SrMgZn4 (P6/mmm) was studied in r2SCAN, where its formation energy equals -0.2 eV per atom. Na5Ga2 (R-3m) (on the lattice of Na5Sn2) was studied in LDA, where its density of states within about 0.2 eV of the Fermi level equals 0.486 states/eV per atom. Within PBEsol, Ba3InO (Pm-3m) is found to have a volume of 32 Å³ per atom. Within HSE06, Cs2KZrOH5 (I4mm, tetragonal) is found to have a density of 3.310 g/cm³, a mean distance to the nearest neighbour of 2.316 Å, a lattice constant a of 6.609 Å, a lattice constant c of 9.583 Å and a mean distance from the H site to its first shell of neighbours of 2.065 Å. MgHg3SeTe3 (R3m, rhombohedral) (under biaxial strain of +1.6% in the (0001) plane) was studied in r²SCAN+D3(BJ)-ATM, where its volume equals 34 Å³ per atom. V2MoCo9 (P-3m1, trigonal) was studied in PBEsol, where its formation energy equals -0.2 eV per atom. half-Heusler TiPtGe (F-43m, cubic) (under biaxial strain of -1.5% in the (110) plane) was studied in MACE-MPA-0 (machine-learned potential), where its energy relative to the unstrained cell equals 6.374 meV/atom and its mean in-plane stress, positive in tension equals -3.873 GPa. Within PBEsol, LaAg3Si2 (Cmmm, orthorhombic) is found to have a volume of 19 Å³ per atom. Zn7Se5Te2 (R3m, rhombohedral) was studied in PET-OMat-S+D3(BJ) (machine-learned potential), where its bulk modulus equals 57 GPa. Within PBEsol, BeZn4Se2Te3 (Cm, monoclinic) (remark: without LO-TO splitting) is found to have a highest zone-center phonon frequency of 481 cm⁻¹. Ni2ZnGe (P4/mmm, tetragonal) was studied in PBEsol, where its elastic constant C13 equals 169.8 GPa, its elastic constant C33 equals 184.2 GPa, its elastic constant C44 equals 88.21 GPa, its Poisson's ratio (Hill average) equals 0.391, its longitudinal speed of sound in a polycrystal equals 5.064 km/s and its transverse speed of sound in a polycrystal equals 2.143 km/s. NbNiSi (I4/mmm, tetragonal) was studied in r2SCAN, where its formation energy equals -0.7 eV per atom. SnHg2ZnTe4 (P3m1, trigonal) was studied in evGW0@r²SCAN (remark: doubtful), where its calculated band gap equals 0.6 eV. Nb3Pt4 (I4/mmm, tetragonal) was studied in PBEsol, where its volume equals 16 Å³ per atom. Within PBEsol, Sn2GePb5 (Cmm2) (+3% biaxial strain in the (001) plane) (remark: without LO-TO splitting) is found to have a highest zone-center phonon frequency of 180 cm⁻¹. anti-CdI2-type Ti2O (applied [11-20]–[1-100] shear of +3%) was studied in r2SCAN, where its density of states within about 0.2 eV of the Fermi level equals 0.326 states/eV per atom, its mean Fermi velocity equals 4.155 10⁵ m/s, its energy relative to the unstrained cell equals 4.499 meV/atom and its shear stress equals 3.940 GPa. Within r2SCAN, Sc2TiN (Immm) is found to have a density of 3.710 g/cm³, a mean distance to the nearest neighbour of 2.130 Å, a lattice constant a of 3.273 Å, a lattice constant b of 4.075 Å, a lattice constant c of 10.19 Å and a mean distance from the Ti site to its 2 nearest neighbours of 2.038 Å. Within v2-sregTM, ZrMoSeTe3 (P3m1, trigonal) is found to have a density of states within about 0.2 eV of the Fermi level of 0.279 states/eV per atom. Within BEEF-vdW, HfWN2 (P-6m2, hexagonal) is found to have a volume of 13 Å³ per atom. Within PBEsol, AuAlS2 (P2/c, monoclinic) (+1.5% [001] uniaxial strain) is found to have a volume of 19 Å³ per atom. HfScCu (P4/mmm, tetragonal) was studied in r²SCAN+rVV10, where its calculated band gap equals 0.0 eV. bct Si (I4/mmm, tetragonal) (pressure: 4 GPa) was studied in HSE06, where its change in volume equals -3.998 %. Ga4NP2Sb (P3m1, trigonal) (+1% [1-100] uniaxial strain) was studied in MACE-MPA-0 (machine-learned potential), where its energy relative to the unstrained cell equals 0.264 meV/atom and its uniaxial stress, positive in tension equals 0.396 GPa. Y2LiSn (P4/mmm, tetragonal) was studied in GAM (remark: doubtful: it relaxed to a cell whose proportions differ from the given one's by over 8%), where its volume equals 26 Å³ per atom.